Calculated properties

clean (100) facet of Cu, tetrakis(dimethylamido)hafnium adsorbed on a full inhibitor layer of aniline (bound by aniline → C6H6N* + ½ H2; 3.9 per nm²), less one molecule per cell,, 10 Pa gas pressure, 1.01 nm² cell / transition-state theory on optB88-vdW//r2SCAN+rVV10 (remark: not checked against measurements; with estimated vibrations) / log10(equilibrium coverage) of the molecularly adsorbed species at 250 °C, as a fraction of sites and with reactions neglected -3.3
amorphous HfO2 with no terminating surface groups, tricarbonyl(trimethylenemethane)ruthenium adsorbed on a full inhibitor layer of aniline (bound by aniline → C6H6N* + H*; 1.7 per nm²), less one molecule per cell,, surface cell area 1.19 nm² / r2SCAN+rVV10 (remark: not checked against measurements; one patch of a glass that a learned potential made; the reference layer relaxed to a lower form) / E_ads of the molecule (negative = bound) -1.12 eV
bare Ru(10-10), full inhibitor layer of aniline (bound by aniline → C6H6N* + ½ H2), 0.92 nm² cell, 3.3 molecules per nm² / rev-vdW-DF2//r2SCAN+rVV10 (remark: r2SCAN+rVV10 missed its lab check on layers' densities and losses; its electronic state is in doubt; this form may be reached only by further steps) / mean per-molecule reaction energy (ΔE) -2.00 eV
clean (0001) facet of Co, reaction Ru(EtCp)(dmpd) → C14H19Ru* + H* (by C-H scission; Ru(EtCp)(dmpd) = (2,4-dimethylpentadienyl)(ethylcyclopentadienyl)ruthenium), 10 Pa gas pressure, 0.84 nm² cell / transition-state theory on optB88-vdW//r2SCAN+rVV10 (remark: r2SCAN+rVV10 missed its lab check on sticking probabilities; a lower, reacted state exists; crowded by its periodic images; the saddle may be that of another motion) / Arrhenius activation energy E_a with the adsorbed state as initial state, T = 250 °C 0.51 eV / log10 of the rate constant from the adsorbed state in s⁻¹ at 250 °C 8.0 / log10 k_r (reverse reaction, k_r in s⁻¹) at 250 °C 2.2 / log10 of the reaction probability at 250 °C 0.0
clean (110) facet of W, reaction Mo(MeCp)(CO)2(NO) → Mo(MeCp)(CO)2(NO)* (between the inhibitors; Mo(MeCp)(CO)2(NO) = dicarbonyl(methylcyclopentadienyl)(nitrosyl)molybdenum) at a full inhibitor layer of butanethiol (bound by BuSH → C4H9S* + ½ H2; 6.1 per nm²), less one molecule per cell,, surface cell area 1.48 nm² / optB88-vdW//r2SCAN+rVV10 (remark: not checked against measurements; the reference layer relaxed to a lower form; the top may be a constrained point on the way into the layer) / transition-state energy referenced to the reactants at infinite separation 0.69 eV / reaction barrier from the adsorbed state 1.54 eV
amorphous Al2O3 (7.2 OH per nm²) after chemisorption of cyclopentadienylcobalt dicarbonyl as O-Co(CO)2* at O-H* sites with release of CpH, H2 adsorbed, 10 Pa gas pressure, 1.11 nm² cell / transition-state theory on rev-vdW-DF2//r2SCAN+rVV10 (remark: not checked against measurements; one patch of a glass that a learned potential made; the slab has a lower form) / log10(equilibrium coverage) of the molecularly adsorbed species at 250 °C, as a fraction of sites and with reactions neglected -8.4
bare cubic TaN(100), distorted, reaction Ta(NMe2)5 → Ta(NMe2)4* + NMe2* (Ta(NMe2)5 = pentakis(dimethylamido)tantalum) at a full inhibitor layer of acetic acid (bound by AcOH → C2H3O2* + ½ H2; 5.2 per nm²), 10 Pa gas pressure, 1.54 nm² cell / transition-state theory on rev-vdW-DF2//r2SCAN+rVV10 (remark: not checked against measurements; from a constrained structure, not a true saddle; its electronic state is in doubt; the final products' energy is unknown; the ideal slab's distortion is peculiar to this cell; with estimated vibrations) / log10 of the net rate per site in s⁻¹ at 150 °C, ignoring competing reactions -53.5 / log10 of the net rate per site in s⁻¹ at 250 °C, ignoring competing reactions -44.3 / log10 of the net rate per site in s⁻¹ at 350 °C, ignoring competing reactions -38.1
TiN(100) (clean surface), reaction [C6H5N]H* + Mn(iPr-amd)2 → [C6H5N]Mn(iPr-amd)* + HiPr-amd (Mn(iPr-amd)2 = bis(N,N'-diisopropylacetamidinato)manganese) at a full inhibitor layer of aniline (bound by aniline → C6H6N* + ½ H2; 4.5 per nm²), surface cell area 1.78 nm² / optB88-vdW//r2SCAN+rVV10 (remark: not checked against measurements; a structure isn't fully relaxed; from a constrained structure, not a true saddle) / transition-state energy referenced to the reactants at infinite separation 4.31 eV / reaction barrier from the adsorbed state 5.30 eV
amorphous SiO2 with 4.1×10¹⁴ OH/cm², H2 adsorbed on a full inhibitor layer of CF3COOH (bound by CF3COOH + OH* → C2O2F3* + H2O; 3.4 per nm²), surface cell area 1.45 nm² / optB88-vdW//r2SCAN+rVV10 (remark: r2SCAN+rVV10 missed its lab check on layers' densities and losses; one patch of a glass that a learned potential made; the slab has a lower form) / E_ads of the molecule (negative = bound) -0.17 eV
wz-CoO(0001) with 5.7 bridging OH nm⁻², as a model of the native oxide on cobalt, reaction C3H9Si* + H2 → C3H10Si + H* at a full inhibitor layer of (dimethylamino)trimethylsilane (bound by SiMe3(NMe2) + H* → SiC3H9* + C2H7N; 2.8 per nm²), 10 Pa gas pressure, 1.40 nm² cell / transition-state theory on r2SCAN+rVV10 (remark: this method missed its lab check on layers' densities and losses; with estimated vibrations) / log10 of the net rate per site in s⁻¹ at 150 °C, ignoring competing reactions -16.2 / log10 of the net rate per site in s⁻¹ at 250 °C, ignoring competing reactions -12.5 / log10 of the net rate per site in s⁻¹ at 350 °C, ignoring competing reactions -10.0 / log10 of the net rate per site in s⁻¹ at 450 °C, ignoring competing reactions -8.2
Si0.5Ge0.5(100) with OH on each dimer's Si and H on its Ge, on alternate sides of the row, reaction O-[C3H9Si]* + HfCl4 → O-HfCl3* + [C3H9Si]Cl at a full inhibitor layer of (dimethylamino)trimethylsilane (bound by SiMe3(NMe2) + H* → SiC3H9* + C2H7N; 3.3 per nm²), 10 Pa gas pressure, 1.22 nm² cell / transition-state theory on HSE06-D3(BJ)//r2SCAN+rVV10 (remark: not checked against measurements; a higher saddle may lie on the way; one random arrangement of the alloy; with estimated vibrations) / Arrhenius activation energy E_a with the adsorbed state as initial state, T = 250 °C 2.52 eV / log10 of the rate constant from the adsorbed state in s⁻¹ at 250 °C -12.1 / log10 k_r (reverse reaction, k_r in s⁻¹) at 250 °C 7.9 / log10 of the reaction probability at 250 °C -25.6
H/Si(110) (1 H on each first-layer Si), reaction Si-H* + RuCp2 → Si-Ru(C5H5)* + CpH (RuCp2 = bis(cyclopentadienyl)ruthenium), 10 Pa gas pressure, 1.25 nm² cell / transition-state theory on HSE06-D3(BJ)//r2SCAN+rVV10 (remark: r2SCAN+rVV10 missed its lab check on sticking probabilities) / Arrhenius activation energy E_a with the adsorbed state as initial state, T = 250 °C 2.47 eV / log10 of the rate constant from the adsorbed state in s⁻¹ at 250 °C -10.6 / log10 k_r (reverse reaction, k_r in s⁻¹) at 250 °C 10.3 / log10 of the reaction probability at 250 °C -22.6
clean (110) facet of Mo, reaction MoCl5 → MoCl4* + Cl* at a full inhibitor layer of FC6H4NH2 (bound by FC6H4NH2 → C6H5NF* + ½ H2; 2.6 per nm²), 10 Pa gas pressure, 1.54 nm² cell / transition-state theory on rev-vdW-DF2//r2SCAN+rVV10 (remark: not checked against measurements; from a constrained structure, not a true saddle; other bonds change too; the adsorbed precursor is ionized, so this holds only at about one per cell; the inhibitors move aside, over an unknown barrier; with estimated vibrations) / log10 of the net rate per site in s⁻¹ at 250 °C, ignoring competing reactions 4.1 / log10 of the net rate per site in s⁻¹ at 400 °C, ignoring competing reactions 3.3 / log10 of the net rate per site in s⁻¹ at 550 °C, ignoring competing reactions 0.2
a-MoO3 surface (4.1 OH nm⁻²) representing the native oxide of molybdenum, reaction C4H9S* + H2O → BuSH + OH* at a full inhibitor layer of butanethiol (bound by BuSH + OH* → C4H9S* + H2O; 4.1 per nm²), surface cell area 1.46 nm² / optB88-vdW//r2SCAN+rVV10 (remark: r2SCAN+rVV10 missed its lab check on layers' densities and losses; one patch of a glass that a learned potential made) / ΔE_rxn (separated reactants → separated products) 0.36 eV
hydroxylated hexagonal La2O3(0001), with 10.0 OH per nm², reaction Ru(tmm)(CO)3 → RuC7H6O3* (in which the surface's O-H bond parts; Ru(tmm)(CO)3 = tricarbonyl(trimethylenemethane)ruthenium) at a full inhibitor layer of butanethiol (bound by BuSH + OH* → C4H9S* + H2O; 5.8 per nm²), less one molecule per cell,, 1.20 nm² cell, gas at 10 Pa / transition-state theory on optB88-vdW//r2SCAN+rVV10 (remark: not checked against measurements; a higher saddle may lie on the way; an unconfirmed saddle; other bonds change too; the slab has a lower form; the surface has many forms, and lower ones may exist; with estimated vibrations) / log10 k_r (reverse reaction, k_r in s⁻¹) at 250 °C 11.3
a-Si3N4 with 4.3 NH2/nm² and 4.3 NH/nm², reaction N-H* + HfCl4 → N-HfCl3* + HCl at a full inhibitor layer of phenol (bound by phenol → C6H5O* + H*; 1.7 per nm²), 10 Pa gas pressure, 1.16 nm² cell / transition-state theory on optB88-vdW//r2SCAN+rVV10 (remark: not checked against measurements; its edge-sharing tetrahedra may be unusually reactive; one patch of a glass that a learned potential made; the slab has a lower form; with estimated vibrations) / log10 of the net rate per site in s⁻¹ at 150 °C, ignoring competing reactions 4.1 / log10 of the net rate per site in s⁻¹ at 250 °C, ignoring competing reactions 4.1 / log10 of the net rate per site in s⁻¹ at 350 °C, ignoring competing reactions 4.1
amorphous WO3 with 4.1 OH per nm² (a model of tungsten's native oxide), carrying the product of O-H* + Mo(MeCp)(CO)2(NO) → O-Mo(CO)2(NO)* + MeCpH, reaction Mo(CO)2(NO)* + H2 → MoH(CO)2(NO)* + H* (with that H on an atom that held the fragment), 10 Pa gas pressure, 1.46 nm² cell / transition-state theory on HSE06-D3(BJ)//r2SCAN+rVV10 (remark: not checked against measurements; a lower path may exist; includes a rearrangement of the surface; one patch of a glass that a learned potential made; the path was followed in a higher electronic state; the precursor's own reaction is doubtful; with estimated vibrations) / log10 of the rate constant from the adsorbed state in s⁻¹ at 250 °C 0.7
bare C54 TiSi2(001) surface, reaction Hf(NMe2)4 → C8H23HfN4* + H* (by C-H scission; Hf(NMe2)4 = tetrakis(dimethylamido)hafnium) at a full inhibitor layer of butanethiol (bound by BuSH → C4H9S* + H*; 5.1 per nm²), 10 Pa gas pressure, 1.57 nm² cell / transition-state theory on rev-vdW-DF2//r2SCAN+rVV10 (remark: not checked against measurements; a higher saddle may lie on the way; a product has no bond to the surface, and might desorb; an unconfirmed saddle; the slab has a lower form; with estimated vibrations) / log10 k_r (reverse reaction, k_r in s⁻¹) at 250 °C -0.3
Cu2O(100) with 5.6 bridging OH per nm² (a model of copper's native oxide), carrying the product of O-H* + MoO2(acac)2 → O-MoO2(acac)* + Hacac, reaction MoO2(acac)* + H2 → MoHO2* + Hacac, 10 Pa gas pressure, 1.43 nm² cell / transition-state theory on rev-vdW-DF2//r2SCAN+rVV10 (remark: not checked against measurements; the precursor's own reaction is doubtful) / log10 of the net rate per site in s⁻¹ at 150 °C, ignoring competing reactions -10.4 / log10 of the net rate per site in s⁻¹ at 250 °C, ignoring competing reactions -7.9 / log10 of the net rate per site in s⁻¹ at 350 °C, ignoring competing reactions -6.2 / log10 of the net rate per site in s⁻¹ at 450 °C, ignoring competing reactions -4.9
clean CoSi2(111) whose top three atomic planes are Si, Co and Si, in that order, reaction MoCl5 → MoCl4* + Cl* at a full inhibitor layer of butanethiol (bound by BuSH → C4H9S* + H*; 3.6 per nm²), 10 Pa gas pressure, 1.10 nm² cell / transition-state theory on r2SCAN+rVV10 (remark: not checked against measurements; a product has no bond to the surface, and might desorb; each molecule is taken to wait as the bound ion; from a constrained structure, not a true saddle; with estimated vibrations) / log10 k_r (reverse reaction, k_r in s⁻¹) at 400 °C 11.1
disordered RuO2/Ru(0001) with 3.8 OH nm⁻², a stand-in for ruthenium's native oxide, reaction [C4H10O3P]H* + Ru(EtCp)2 → [C4H10O3P]Ru(EtCp)* + EtCpH (Ru(EtCp)2 = bis(ethylcyclopentadienyl)ruthenium) at a full inhibitor layer of butylphosphonic acid (bound by BuPO3H2 + OH* → PC4H10O3* + H2O; 3.8 per nm²), surface cell area 1.57 nm² / optB88-vdW//r2SCAN+rVV10 (remark: not checked against measurements; its electronic state is in doubt; one patch of a glass that a learned potential made) / ΔE_rxn (separated reactants → separated products) 1.02 eV
a-Ta2O5 (4.7 OH nm⁻²) bearing O-Ru(cymene)(chd·H)* from O-H* + Ru(cymene)(chd) → O-Ru(cymene)(chd·H)*, reaction Ru(cymene)(chd·H)* + H2 → RuH(cymene)(chd·H)* + H* (with that H on an atom that held the fragment), 10 Pa gas pressure, 1.27 nm² cell / transition-state theory on HSE06-D3(BJ)//r2SCAN+rVV10 (remark: not checked against measurements; a by-product's leaving isn't counted; a lower path may exist; a product has no bond to the surface, and might desorb; one patch of a glass that a learned potential made; other bonds change too; the product can fall back, so it assumes a further step that takes 1 s; the slab has a lower form; with estimated vibrations) / log10 of the net rate per site in s⁻¹ at 150 °C, ignoring competing reactions -7.9 / log10 of the net rate per site in s⁻¹ at 250 °C, ignoring competing reactions -6.1 / log10 of the net rate per site in s⁻¹ at 350 °C, ignoring competing reactions -6.6 / log10 of the net rate per site in s⁻¹ at 450 °C, ignoring competing reactions -7.2
Ge(100)-(2×1), with one H on each dimer atom, reaction MoOCl4 → MoOCl3* + Cl*, 1.28 nm² cell / HSE06-D3(BJ)//r2SCAN+rVV10 (remark: r2SCAN+rVV10 missed its lab check on barriers; an electron probably moves on adsorption; its electronic state is in doubt; the saddle may be that of another motion) / reaction barrier from the adsorbed state 0.72 eV